DFT results

According to DFT (PBEsol), CoAgCu [C2/m] has a unit-cell parameter a of 8.594 angstrom, a b-axis length of 2.659 angstrom and a lattice parameter c of 7.361 angstrom. According to r2SCAN meta-GGA, Al7P2As3Sb2 [R3m] has a unit-cell parameter a of 4.072 angstrom and a lattice parameter c of 70.01 angstrom. At the r2SCAN meta-GGA level, SrScAs [P4/nmm] shows a unit-cell parameter a of 4.277 angstrom, a lattice parameter c of 9.761 angstrom, a density of 3.859 g/cm³, an average nearest-neighbor distance ⟨dNN⟩ of 2.945 angstrom and a shortest interatomic distance of 2.772 angstrom. According to DFT (PBEsol), CaCuBi [P63mc] has a unit-cell parameter a of 4.590 angstrom and a lattice parameter c of 7.543 angstrom. At the r2SCAN meta-GGA level, an Al dopant on a Ge site (site 1 of 2) in Y8Ge5Sn [I-4] (Al doping level: 10%) shows a unit-cell parameter a of 8.975 angstrom, a lattice parameter c of 8.900 angstrom, an average distance from the dopant site to its 8 nearest neighbors of 3.122 angstrom and a per-atom volume change ΔV/V0 of 0.737 %. According to r2SCAN meta-GGA, an O dopant on a N site (site 3 of 3) in In2Al3N5 [I-4m2] (on 1 of 25 sublattice sites) has a unit-cell parameter a of 3.253 angstrom, a lattice parameter c of 23.32 angstrom, an average distance from the dopant site to its 4 nearest neighbors of 2.081 angstrom and a per-atom volume change ΔV/V0 of 0.434 %. At the r2SCAN meta-GGA level, RuCo3Si8 [Fmmm] shows a unit-cell parameter a of 7.600 angstrom, a b-axis length of 7.634 angstrom and a lattice parameter c of 10.85 angstrom. According to r2SCAN+D3(BJ), Nb substituting for Hf in HfS3 [P21/m] (1 in 12) has a unit-cell parameter a of 5.094 angstrom, a b-axis length of 3.573 angstrom, a lattice parameter c of 8.982 angstrom, an average distance from the dopant site to its 8 nearest neighbors of 2.570 angstrom and a per-atom volume change ΔV/V0 of -0.656 %. According to r2SCAN meta-GGA, Y3PtPd2In3 [P31m] has a unit-cell parameter a of 7.653 angstrom and a lattice parameter c of 3.868 angstrom. At the r2SCAN meta-GGA level, a Mn dopant on a Nb site in L10 NbIr (on 1 of 16 sublattice sites) shows a unit-cell parameter a of 2.852 angstrom, a lattice parameter c of 3.852 angstrom, an average distance from the dopant site to its 12 nearest neighbors of 2.714 angstrom and a per-atom volume change ΔV/V0 of -1.070 %. According to r2SCAN meta-GGA, Sc4CuSeS2 [P2/m] has a unit-cell parameter a of 6.503 angstrom, a b-axis length of 3.676 angstrom, a lattice parameter c of 6.587 angstrom, a density of 4.293 g/cm³, an average nearest-neighbor distance ⟨dNN⟩ of 2.623 angstrom and an avg. distance from Cu to its 6 NNs of 2.647 angstrom. At the r2SCAN meta-GGA level, a Ba dopant on a Sr site (20-fold site) in Sr3Pd7In2 [R-3m] (on 1 of 12 sublattice sites) shows a unit-cell parameter a of 5.759 angstrom, a lattice parameter c of 26.12 angstrom, an average distance from the dopant site to its 20 nearest neighbors of 3.538 angstrom and a per-atom volume change ΔV/V0 of 0.489 %. According to r2SCAN+D3(BJ), CdI2-type hafnium disulfide has a unit-cell parameter a of 3.630 angstrom and a lattice parameter c of 5.878 angstrom. In the lab, it shows a = 3.635 Å (CdI2 type). According to r2SCAN meta-GGA, Ga2Al2BAs5 [R3m] has a unit-cell parameter a of 3.900 angstrom and a lattice parameter c of 47.95 angstrom. At the HSE06 hybrid DFT level, K4CdBi2 [R-3m] shows a unit-cell parameter a of 6.184 angstrom, a lattice parameter c of 30.33 angstrom, a density of 3.406 g/cm³, an average nearest-neighbor distance ⟨dNN⟩ of 3.264 angstrom and a shortest interatomic distance of 2.742 angstrom. According to r2SCAN meta-GGA, an In dopant on an Al site (next to 2 Ni and 6 Ru) in Ru6NiAl7 [R-3] (on 1 of 14 sublattice sites) has a unit-cell parameter a of 11.20 angstrom, a lattice parameter c of 5.152 angstrom, an average distance from the dopant site to its 8 nearest neighbors of 2.630 angstrom and a per-atom volume change ΔV/V0 of 1.903 %. According to r2SCAN meta-GGA, CuSnAsS4 [Imma] has a unit-cell parameter a of 7.319 angstrom, a b-axis length of 7.502 angstrom and a lattice parameter c of 10.31 angstrom. According to r2SCAN meta-GGA, Mg4LaCu [P-62m] has a unit-cell parameter a of 10.37 angstrom and a lattice parameter c of 4.505 angstrom. According to DFT (PBEsol), RuNi2Cu [P-6m2] has a unit-cell parameter a of 2.564 angstrom, a lattice parameter c of 8.095 angstrom, a density of 10.16 g/cm³, an average nearest-neighbor distance ⟨dNN⟩ of 2.503 angstrom and a shortest interatomic distance of 2.499 angstrom. At the r2SCAN meta-GGA level, NiRhF6 [R-3] shows a unit-cell parameter a of 4.916 angstrom and a lattice parameter c of 13.47 angstrom. According to r2SCAN meta-GGA, a Bi dopant on a Te site (site 1 of 2) in Pb5S2Te3 [C2/m] (on 1 of 9 sublattice sites) has a unit-cell parameter a of 7.760 angstrom, a b-axis length of 4.434 angstrom, a lattice parameter c of 18.47 angstrom, an average distance from the dopant site to its 6 nearest neighbors of 3.223 angstrom and a per-atom volume change ΔV/V0 of 0.376 %. According to r2SCAN meta-GGA, a Mn dopant on a Si site in gamma-pentaniobium trisilicide (on 1 of 12 sublattice sites) has a unit-cell parameter a of 7.534 angstrom, a lattice parameter c of 5.250 angstrom, an average distance from the dopant site to its 11 nearest neighbors of 2.735 angstrom and a per-atom volume change ΔV/V0 of -0.173 %. According to HSE06 hybrid DFT, BaGaAlTe4 [P4/nbm] has a unit-cell parameter a of 8.591 angstrom, a lattice parameter c of 6.740 angstrom, a density of 4.970 g/cm³, an average nearest-neighbor distance ⟨dNN⟩ of 2.774 angstrom and a shortest interatomic distance of 2.630 angstrom. At the r2SCAN meta-GGA level, YSc2AlN4 [C2/m] shows a unit-cell parameter a of 10.58 angstrom, a b-axis length of 3.188 angstrom and a lattice parameter c of 5.576 angstrom. According to r2SCAN meta-GGA, an isolated sheet of ZrTi3Te8 has a unit-cell parameter a of 7.702 angstrom and a separation of the outermost nuclei along the surface normal of 3.472 angstrom. At the r2SCAN+D3(BJ) level, VBr2I [Cmcm] shows a unit-cell parameter a of 11.26 angstrom, a b-axis length of 6.980 angstrom and a lattice parameter c of 6.255 angstrom. At the HSE06 hybrid DFT level, an Ag dopant on a Mg site (site 4 of 4) in Mg7ZnO8 [P4/mmm] (on 1 of 28 sublattice sites) shows a unit-cell parameter a of 4.242 angstrom, a lattice parameter c of 8.412 angstrom, an average distance from the dopant site to its 6 nearest neighbors of 2.220 angstrom and a per-atom volume change ΔV/V0 of 1.308 %. At the r2SCAN+D3(BJ) level, Ga substituting for Sn in Hf3Sn2S2Se8 [P-3m1] (1 in 6) shows a unit-cell parameter a of 3.724 angstrom, a lattice parameter c of 30.81 angstrom, an average distance from the dopant site to its 6 nearest neighbors of 2.567 angstrom and a per-atom volume change ΔV/V0 of -1.167 %. According to r2SCAN meta-GGA, a Zr dopant on a La site in LaRuFeP2 [I-4m2] (on 1 of 5 sublattice sites) has a unit-cell parameter a of 3.916 angstrom, a lattice parameter c of 10.55 angstrom, an average distance from the dopant site to its 16 nearest neighbors of 3.186 angstrom and a per-atom volume change ΔV/V0 of -4.239 %. At the r2SCAN meta-GGA level, a Ga dopant on a Zr site in zircon-type ZrSiO4 (on 1 of 6 sublattice sites) shows a unit-cell parameter a of 6.568 angstrom, a lattice parameter c of 6.018 angstrom, an average distance from the dopant site to its 8 nearest neighbors of 2.200 angstrom and a per-atom volume change ΔV/V0 of -1.308 %. At the r2SCAN meta-GGA level, CoPdSi4 [R-3m] shows a unit-cell parameter a of 3.858 angstrom and a lattice parameter c of 19.61 angstrom. At the r2SCAN meta-GGA level, a Fe dopant on a Cr site in V3Cr2 [I4/mmm] (on 1 of 10 sublattice sites) shows a unit-cell parameter a of 2.901 angstrom, a lattice parameter c of 14.61 angstrom, an average distance from the dopant site to its 8 nearest neighbors of 2.498 angstrom and a per-atom volume change ΔV/V0 of -0.672 %.